{"formula": "Ti4N4SO", "sg": "Cm", "xc": "r2SCANh", "remark": "doubtful: it includes the strain energy of another functional's geometry", "energy of mixing from Ti2N2O and Ti2N2S in the Cmc21 structure [meV/atom]": 1.118}